Simulation summary

With DFT (r2SCAN), we obtain for magnesium at the rhodium position in RhSi (Pnma) (remark: not checked against measurements) a solution energy of Mg relative to bulk Mg and bulk Rh of 2.07 eV. Calculations on the reaction SiH2Cl2* → SiH2Cl* + Cl* on Si-terminated PtSi(011) (axes b < a < c) precovered with 3.8 CH2CHCH2 per nm² (1.58 nm² cell) with rev-vdW-DF2 (remark: not checked against measurements) yield a surface reaction energy ΔE, each adsorbate in its own cell of -0.71 eV. With HSE06 on r²SCAN+rVV10 geometries, we obtain for hexagonal wurtzite AlN with a cation-site Si fraction of 4.17% and an anion-site C fraction of 4.17% (zero stress, single Al$_{46}$Si$_2$C$_2$N$_{46}$ SQS, lowest-energy unconstrained switching path found, 48 f.u. reversed) (remark: not checked against measurements) a barrier height for polarization switching of 88.8 meV per formula unit. Calculations on manganese at the germanium position in rutile GeO$_2$ (spin magnetic moments of 3 and 4 μB in charge states 0 and -1, respectively) with hybrid DFT (HSE06) (remark: a lower electronic state was found; such barriers missed their lab check, and real ones can be far lower) yield a classical barrier for electron capture at charge state 0 (configuration-coordinate diagram) of 0.00 eV, a Marcus activation energy for electron capture by the defect in charge state 0 of 0.01 eV, a classical hole capture barrier at charge -1 from the configuration coordinate diagram of 0.47 eV and a Marcus-theory energy barrier to hole capture, initial charge -1 of 0.37 eV. With DFT (PBEsol), we obtain for antipolar orthorhombic (Pbca) ZrO$_2$ co-doped with 3.12 cat.% Sr and 6.25 cat.% Nb (fully relaxed, single Zr$_{29}$Nb$_2$SrO$_{64}$ SQS) (remark: not checked against measurements) a shortest pseudocubic lattice parameter of 5.027 Å, a second-longest pseudocubic lattice parameter of 5.081 Å and a maximum pseudocubic lattice parameter of 5.252 Å. With r²SCAN ΔSCF on HSE06 geometries, we obtain for an O atom (bonded to 2 Hf at 1.90 to 1.94 Å with an angle of 142°; 0.8 Å from the defect's centre; 2.4 Å into the amorphous HfO2 from the interface at the Ga face (0001) of GaN) at an O vacancy (charge 0; 2.5 Å into the amorphous HfO2 from the interface at the Ga face (0001) of GaN) in a stack of HfO$_2$ film on the GaN(0001) substrate (remark: atoms' shifts narrowly missed their lab check; one small model of the interface; atoms move off their sites) a ΔE$_B$(O 1s) referenced to the average line position inside the a-HfO$_2$ layer without the defect of -0.83 eV. Calculations on platinum at the zinc position in wurtzite ZnO (charge -1, spin 1/2, about Cs symmetry, nucleus: Pt with 3 O at 2.04 to 2.29 Å and 2 Zn at 2.67 to 2.68 Å, part of the defect and with the most spin) with PBEsol on HSE06 geometries (remark: transition-metal guests' couplings missed their lab check; much of the isotropic part may be the PAW potential's error; the orbital term is left out, and may be large) yield a ¹⁹⁵Pt isotropic hyperfine constant of 3582 MHz. Calculations on the gas-phase dissociative ionization e⁻ + CoCp(thf) → Co(thf)⁺ + Cp + 2 e⁻ (thf: tetrahydrofuran) with B2GP-PLYP-D3(BJ)//ωB97X-D3(BJ) (remark: not checked against measurements) yield a thermodynamic energy threshold E$_{thr}$ at 0 K of 9.16 eV. Calculations on outward diffusive transport of fluorine at the aluminum termination of θ-CuAl$_2$(001) (surface coverage of 5.5 F atoms per nm², 4 per supercell, most weakly adsorbed atom going from its most favorable site no deeper than 2.15 Å to its most favorable surface site, the rest left on the surface) with BEEF-vdW + harmonic transition-state theory on rescaled rev-vdW-DF2 geometries and vibrations (remark: not checked against measurements; the saddle leads to a state with another adatom moved) yield a log₁₀ rate constant (s⁻¹) at 200 °C of 8.2, a log₁₀ rate constant (s⁻¹) at 300 °C of 9.0 and a log₁₀ rate constant (s⁻¹) at 400 °C of 9.6. Calculations on the complex formed by zirconium at the aluminum position and interstitial nitrogen in wurtzite AlN (P6$_3$mc) (charge -2, atom: Zr with 6 N at 2.09 to 2.94 Å, part of the defect) with PBEsol ΔSCF on r²SCAN geometries (remark: such values missed their lab check, which had only other elements) yield a Zr 3d binding energy minus that of zirconium substituting for aluminum in charge state +1 of -2.33 eV. With rev-vdW-DF2, we obtain for the elementary step CHCHCHCHCHC* + * → CHCCHCHCHC* + H* on Pt(111) (remark: this method missed its lab check) a forward barrier E$_a$,fwd, referenced to the adsorbed reactant of 0.91 eV. Calculations on Sr-doped polar orthorhombic Hf$_{0.5}$Zr$_{0.5}$O$_2$ (Pca2₁) with Sr on 3.12% of cation sites and charge-compensating vacancies on 1.56% of O sites (uniform cation-plane-crossing switching path through Pbcm (oxygen crosses), (111) film, ε$_{biax}$ = +1%, one quasirandom Zr$_{16}$Hf$_{15}$SrO$_{63}$ cell) with HSE06 on r²SCAN+rVV10 geometries yield a calculated band-gap energy (at the transition state) of 4.98 eV. With hybrid DFT (HSE06), we obtain for interstitial Cr in Mg3CdTe4 (P-43m) (an ordered alloy) (remark: a lower state may be missing; a further charge may be stable; this method missed its lab check) a most positive thermodynamically stable charge state of 2 e and a minimum stable charge q$_{min}$ of 0.00 e. With hybrid DFT (HSE06), we obtain for substitutional La_Si near the interface of Si$_4$O$_5$N$_2$ with an Si(001) substrate (1.5 Å into the amorphous Si4O5N2 from interface 2, at a site bonded to 1 N + 3 O, Fermi level at the VBM of Si, against double hcp La and Si) (remark: one site in one model; a hybrid's energy for a metal is a doubtful reference; not checked against measurements) a formation energy of the +1 charge state of 0.87 eV, a formation energy of the 0 charge state of 0.59 eV and a formation energy of the -1 charge state of 1.06 eV. Calculations on GaAlAs2 (P-4m2) with Zn on 3.12% of the Ga sites (3.4×10²⁰ cm⁻³) (ordered alloy, periodic array of neutral dopants, at the undoped r2SCAN lattice, no spin-orbit coupling) with LAK on r²SCAN geometries (remark: the same calculation in HSE06 missed its lab check) yield a blue shift of the absorption edge of 0.124 eV, a hole conductivity effective mass of 0.502 m_e and a plasma energy E$_p$ without background dielectric screening of 0.969 eV. With DFT (r2SCAN), we obtain for the complex formed by aluminum at the gallium position and beryllium at the gallium position in monoclinic Ga$_2$O$_3$ (-1 charge state, on two gallium sites, the first with 6 oxygen neighbors at 1.94–2.07 Å, the second with 4 at 1.84–1.87 Å) a Bader charge of one O atom 0.9 Å from the defect center of -1.48 e, a Bader charge of one O atom 2.1 Å from the defect center of -1.40 e, a Bader charge of one O atom 2.2 Å from the defect center of -1.39 e, a Bader charge of one O atom 2.3 Å from the defect center of -1.39 e, a partial charge q from Bader analysis of one Ga atom 2.6 Å away from the defect center, the lower in signed value of 2 types there of 1.90 e and a q$_{Bader}$(Ga) for one atom 2.6 Å from the defect center (higher of 2 distinct values at this distance) of 1.99 e.